{"compound": "Al3Ti", "space_group": "I4/mmm", "system": "Si on Al's site, the 2b Al site, D022 structure", "method": "r2SCAN meta-GGA", "remark": "not checked against measurements", "relative formation energy of Si (most stable site = 0) under extreme Al-rich conditions, at which a native defect forms at no energy cost [eV]": 0.00, "relative formation energy of Si (most stable site = 0) under extreme Ti-rich conditions, at which a native defect forms at no energy cost [eV]": 0.00, "E_f − E_f,min for Si sites at mid-range chemical potentials [eV]": 0.00}
{"compound": "Al3Nb", "space_group": "I4/mmm", "system": "Si on Nb's site, D022 structure", "method": "GGA-PBEsol", "remark": "not checked against measurements", "relative formation energy of Si (most stable site = 0) under extreme Al-rich conditions, at which a native defect forms at no energy cost [eV]": 0.93, "relative formation energy of Si (most stable site = 0) under extreme Nb-rich conditions, at which a native defect forms at no energy cost [eV]": 5.02, "E_f − E_f,min for Si sites at mid-range chemical potentials [eV]": 2.98}
{"compound": "CuAl₂", "space_group": "#140", "system": "Si_Al", "method": "GGA-PBEsol", "remark": "not checked against measurements", "relative formation energy of Si (most stable site = 0) under extreme Cu-rich conditions, at which a native defect forms at no energy cost [eV]": 0.00, "relative formation energy of Si (most stable site = 0) under extreme Al-rich conditions, at which a native defect forms at no energy cost [eV]": 0.37, "E_f − E_f,min for Si sites at mid-range chemical potentials [eV]": 0.00}
{"compound": "Al₃Zr", "space_group": "#139", "system": "Si_Al, Al site (4e) in the ZrAl3-type structure", "method": "GGA-PBEsol", "remark": "not checked against measurements", "relative formation energy of Si (most stable site = 0) under extreme Al-rich conditions, at which a native defect forms at no energy cost [eV]": 0.00, "relative formation energy of Si (most stable site = 0) under extreme Zr-rich conditions, at which a native defect forms at no energy cost [eV]": 0.00, "E_f − E_f,min for Si sites at mid-range chemical potentials [eV]": 0.00}
{"compound": "Mo₃Al", "space_group": "#223", "system": "Si_Mo", "method": "GGA-PBEsol", "remark": "not checked against measurements", "relative formation energy of Si (most stable site = 0) under extreme Mo-rich conditions, at which a native defect forms at no energy cost [eV]": 3.31, "relative formation energy of Si (most stable site = 0) under extreme Al-rich conditions, at which a native defect forms at no energy cost [eV]": 0.59, "E_f − E_f,min for Si sites at mid-range chemical potentials [eV]": 1.95}